Computed values

At the r²SCAN level, Sr2Pt3InSi4 (space group P-4m2) shows a closest Pt–Si contact distance of 2.43 Å, a closest In–Si contact distance of 2.66 Å and a closest Sr–Si contact distance of 3.24 Å. At the r2SCAN+U level, SrNiCmO$_{4}$ (space group I4mm) shows a closest Ni–O contact distance of 1.90 Å, a minimum Cm–O interatomic distance of 2.32 Å and a closest Sr–O contact distance of 2.41 Å. According to r2SCAN+rVV10, BaAgCuBr5 (space group C2/c) has a closest Cu–Br contact distance of 2.40 Å, a closest Ag–Br contact distance of 2.58 Å and a closest Ba–Br contact distance of 3.26 Å. According to r²SCAN, LaPd$_{6}$P$_{4}$ (space group P$\bar{6}$m2) has a closest Pd–P contact distance of 2.40 Å and a closest La–P contact distance of 3.07 Å. According to r²SCAN, EuB8O11(OH)4 (space group P21) has a closest H–O contact distance of 0.98 Å, a closest B–O contact distance of 1.36 Å and a closest Eu–O contact distance of 2.56 Å. According to r²SCAN, BaPd2In (space group R-3m) has a closest Pd–In contact distance of 2.73 Å and a closest Ba–Pd contact distance of 3.23 Å. At the r²SCAN level, Ba2RuIrGa6 (space group Fm-3m) shows a closest Ru–Ga contact distance of 2.41 Å, a closest Ir–Ga contact distance of 2.43 Å and a closest Ba–Ga contact distance of 3.42 Å. According to r²SCAN, PtZnSi (space group Pnma) has a closest Pt–Si contact distance of 2.39 Å and a shortest Zn–Zn distance of 2.60 Å.